Q: What does transition-state theory on optB88-vdW//r²SCAN+rVV10 give for (dimethylamino)trimethylsilane adsorbed on Si$_3$N$_4$ (amorphous, 4.3 F and 4.3 NH per nm² of surface) (surface cell area 1.16 nm², p = 10 Pa) (remark: not checked against measurements; one patch of a glass that a learned potential made; the slab has a lower form)?
A: The log10(θ) at adsorption-desorption equilibrium for the intact molecule, 250 °C, reactions ignored is -6.0.

Task: estimate the HSE06 on r²SCAN geometries result for an H atom (neighbours In at 1.70 Å (which has 5 O), Ga at 1.88 Å (4 O); nearest O at 2.11 and 2.61 Å) at interstitial H (charge -1; as H on metal; nearest metals In at 1.7 Å, Ga at 1.9 Å, Zn at 2.9 Å, Ga at 3.0 Å and Ga at 3.2 Å) in amorphous indium gallium zinc oxide with an atomic ratio of In:Ga:Zn = 3:1:2 (remark: such values missed their lab check, which had only other elements; a learned potential made the glass; usually not the lowest form at this charge).
Answer: quadrupolar coupling C_Q(²H) 0.076 MHz and EFG asymmetry parameter η 0.18

Task: estimate the LAK on r²SCAN geometries result for a Ga atom (bonded to 4 O; 3.08 Å from the defect) at interstitial H (charge -1; as a hydroxyl; nearest metals Zn at 2.2 Å, Ga at 2.4 Å, Ga at 2.6 Å, In at 2.7 Å and Ga at 3.1 Å) in amorphous InGaZnO4 (remark: such values missed their lab check; a learned potential made the glass; the structure isn't a minimum in HSE06; metals trap two of the electrons, and in HSE06 such forms are almost never as stable as charge +1; includes a lasting rearrangement of the glass).
Answer: C_Q(⁷¹Ga) -15.2 MHz

Q: What does DFT (r2SCAN) give for an In atom (bonded to 5 O; 2.87 Å from the defect) at interstitial H (charge +1; as a hydroxyl; nearest metals Ga at 2.5 Å, In at 2.6 Å, In at 2.6 Å, In at 2.9 Å and In at 2.9 Å) in amorphous In-Ga oxide (In:Ga = 1:2) (remark: such values missed their lab check, which had only other elements; a learned potential made the glass; includes a lasting rearrangement of the glass)?
A: The C_Q(¹¹⁵In) is 144 MHz and the EFG asymmetry parameter η is 0.77.

Task: estimate the RPBE//rev-vdW-DF2 result for the reaction Al(CH3CH(CH2)CH3)(iPr-amd)* → Al(CH3CH(CH2)CH3)* + iPr-amd* on Al/Co-terminated CoAl(110) (iPr-amd: N,N'-diisopropylacetamidinate) (remark: this method puts whole depositions too far uphill).
Answer: reaction energy for separately adsorbed reactants and products 0.28 eV

Task: estimate the RPBE ΔSCF on r²SCAN+rVV10 geometries result for a C atom (bonded to H and 2 C, and to Mo of the surface) of intact adsorbed CoCp2 on bare Mo(110) surface (at a coverage of 0.89/nm²) (remark: not checked against measurements; partly dissociated, with a bond stretched by over 18%).
Answer: E$_B$(C 1s) + Φ(adsorbate-free surface) − E$_B$(C 1s of C bonded to 4 H in gas-phase CH$_4$) -2.63 eV

Q: What does r²SCAN on HSE06 geometries give for Ge on Al's site in α-Al2O3 (R-3c) (charge -2, spin 1/2, about C3 symmetry, nucleus: Al with 6 O at 1.87 to 2.06 Å, 2.94 Å from the atom with the most spin) (remark: this charge is never the stable one)?
A: The ²⁷Al C$_Q$ is 3.82 MHz and the net spin within the atom's Voronoi cell is 0.064 electrons.

Task: estimate the DD-RSH-CAM result for a P-for-Se substitution (P$_{\mathrm{Se}}$) in 2H-WSe$_2$ (remark: this method missed its lab check).
Answer: most positive thermodynamically stable charge state 0.00 e and lowest stable charge state -1 e

Q: What does DFT (r2SCAN) give for an In atom (neighbours O at 2.03, 2.16 and 2.25 Å; nearest metal Ga at 2.83 Å; 2.94 Å from the defect) with the most spin in its sphere at an O vacancy holding one H (charge 0; as H on metal; the missing O was bonded to 3 Ga; nearest metals Ga at 1.8 Å, Ga at 2.0 Å, Ga at 2.3 Å, In at 2.9 Å and Zn at 3.1 Å) in amorphous indium gallium zinc oxide with an atomic ratio of In:Ga:Zn = 1:4:1 (remark: a learned potential made the glass; the structure isn't a minimum in HSE06; this form is never the stable one in HSE06)?
A: The l = 0 component of the spin population in the atom's PAW augmentation sphere is 0.156 electrons, the p-projected spin density integrated over the atomic PAW sphere is 0.078 electrons and the l = 2 spin population in the atom's PAW augmentation sphere is 0.003 electrons.

Q: What does r²SCAN molecular dynamics give for one impact of a neutral 25 eV Ar atom on dimerized Si(100) (2×1) with a single F chemisorbed on every dimer atom (incident along the normal, on a line that passes 1.31 Å from Si 2.5 Å below the top and 0.63 Å from Si 3.9 Å below the top, slab at 0 K, depths below the host's highest atom, negative above it) (remark: one trajectory, not a mean)?
A: The projectile kinetic energy at 1.2 fs is 25.02 eV, the projectile kinetic energy at 7.1 fs is 24.94 eV, the projectile kinetic energy at 13 fs is 24.55 eV, the projectile kinetic energy at 19 fs is 23.76 eV, the projectile kinetic energy at 25.1 fs is 23.38 eV and the projectile kinetic energy at 31.3 fs is 23.29 eV.

Task: estimate the PBE0-D3(BJ)//ωB97X-D3(BJ) result for the reaction FeBr$_2$(CO)$_2$(g) + e⁻ → FeBr$_2$(CO)⁺(g) + CO(g) + 2e⁻ (remark: not checked against measurements).
Answer: 0 K thermochemical limit for the reaction 9.78 eV

Q: What does rev-vdW-DF2 give for the formation of MoO$_2$NBr* and H* from MoO$_2$(NH)Br* on the Mo/N-terminated β-Mo$_2$N(001) slab (remark: this method puts whole depositions too far uphill; the program warned about an electronic state)?
A: The reaction energy for separately adsorbed reactants and products is 0.30 eV.

Task: estimate the PBE0-D3(BJ)//ωB97X-D3(BJ) result for gaseous SbF2Cl (name: chlorodifluoroantimony) (remark: not checked against measurements).
Answer: IE_v 11.42 eV, AIE 11.17 eV, electron affinity (vertical) 0.29 eV, adiabatic electron affinity 1.45 eV and anion VDE 3.26 eV

Q: What does DFT-PBEsol give for ZrO$_2$:(Y,F) in the polar Pca2₁ phase, 12.5% cation-site Y and 6.25% anion-site F (fully relaxed, one Zr$_{28}$Y$_4$O$_{60}$F$_4$ SQS, uniform switching through the tetragonal P4_2/nmc structure) (remark: not checked against measurements; the tetragonal structure is distorted)?
A: The energy barrier to polarisation reversal, ΔE$_b$ is 43.7 meV per formula unit, the E$_{reversed}$ − E$_{initial}$ (dopants fixed in place) is 17.2 meV per formula unit and the P$_s$ along c (ΔP/2) is 47.7 μC/cm2.

Q: What does PBEsol + defect scattering theory give for Be on Al's site in Al (Fm-3m)?
A: The residual resistivity increase per at.% of defects, dilute limit is 0.170 μΩ cm per at.%.

Q: What does r²SCAN+rVV10 give for a free-standing (101) film of 5 cation layers cut from tetragonal (P42/nmc) HfO2 (indexed on a 3.6 × 3.6 × 5.2 Å cell, with 6 H2O taken up on each face per 45 Å² cell) (remark: the same calculation in HSE06 missed its lab check; some molecules are loosely bound and turn easily; sensitive to the arrangement of H; the k-mesh can miss a band edge)?
A: The mean bulk-based ionization potential (IP) of the top and bottom surfaces is 5.64 eV.

Q: What does r²SCAN + SOC + Boltzmann transport with a constant relaxation time give for hexagonal Re$_7$B$_3$ (P6$_3$mc, #186) (r2SCAN-relaxed structure) (remark: the same calculation in r2SCAN missed its lab check on Hall coefficients for a constant mean free path; a component's sign depends on the scattering that is assumed)?
A: The low-field ordinary Hall constant at 295 K for a field applied along the a direction (positive if hole-like) is 0.218 ×10⁻¹⁰ m³/C, the ordinary weak-field Hall coefficient at 295 K with the field along the c axis (negative for electron-like carriers) is -4.37 ×10⁻¹⁰ m³/C and the ordinary R$_H$ at 295 K (low-field limit, directional average, negative if electron-like) is -1.31 ×10⁻¹⁰ m³/C.

Q: What does HSE06-D3//r²SCAN+rVV10 give for GeH4 adsorbed on bare α-quartz SiO2(0001), closed by siloxane bridges (coverage 0.70 per nm², intact) (remark: not checked against measurements)?
A: The energy of adsorption, negative when adsorption is favorable is -0.25 eV.

Q: What does RPBE give for the Rh-Rh contact between fcc (111) faces with interfacial H at 3.6 at/nm² (stacking from bottom to top, close-packed rows parallel, leads aligned) (remark: the same calculation in r2SCAN missed its lab check; an idealized interface)?
A: The work of separation at the weakest cut is 3.22 J/m^2.

Q: What does rev-vdW-DF2 give for the reaction cyclo[CH2CH2CH2CHCHCH]* → chd* + H* on N/Ti-terminated TiN(100) (chd: 1,3-cyclohexadiene) (remark: not checked against measurements)?
A: The reaction energy for separately adsorbed reactants and products is 1.11 eV.

Q: What does B3LYP-D4/C-PCM give for the second transition state in the aqueous cleavage of the Si-O bond of Si(OH)F2-OSiH3 (a cluster model of SiO2) by water (helped by NH4⁺) (3 further explicit waters, etchant at 1 mol/L, associative path; at this point: H transfer)?
A: The d(Si–O) for the bond to the leaving group is 1.654 angstrom and the imag. freq. (abs. value) is 386 cm^-1.

Q: What does PBE0-D3(BJ)//ωB97X-D3(BJ) give for dissociative ionization of gas-phase SbCl$_3$(OH$_2$) by electron impact to give SbCl$_2$(OH$_2$)⁺ + Cl + 2e⁻ (remark: not checked against measurements)?
A: The 0 K thermochemical limit for the reaction is 10.58 eV.

Task: estimate the r²SCAN+rVV10 result for a short-circuited capacitor of tetragonal P4mm PbTiO$_3$(001) with TiN(001) electrodes (17 cation planes thick, ending in TiO2, rock-salt TiN strained to fit the film, abrupt single-domain model, planes counted from the interface that the polarization points away from) (remark: not checked against measurements; the electrode is strained by up to 8.1%).
Answer: average Bader charge of the cations in cation plane 1 2.26 e, average Bader charge of the cations in cation plane 2 1.43 e, average Bader charge of the cations in cation plane 3 2.29 e, average Bader charge of the cations in cation plane 4 1.43 e, average Bader charge of the cations in cation plane 5 2.29 e and average Bader charge of the cations in cation plane 6 1.43 e

Q: What does RPBE//rev-vdW-DF2 give for an adlayer of iPr-amd on Ni(111) (1.32 nm² cell, iPr-amd: N,N'-diisopropylacetamidinate) (remark: not checked against measurements)?
A: The coverage-dependent average formation energy per adsorbate, θ = 0.8 nm⁻², relative to CH$_4$, NH$_3$ and H$_2$ in the gas phase is 9.07 eV, the coverage-dependent average formation energy per adsorbate, θ = 1.5 nm⁻², relative to CH$_4$, NH$_3$ and H$_2$ in the gas phase is 9.19 eV and the coverage-dependent average formation energy per adsorbate, θ = 2.3 nm⁻², relative to CH$_4$, NH$_3$ and H$_2$ in the gas phase is 10.72 eV.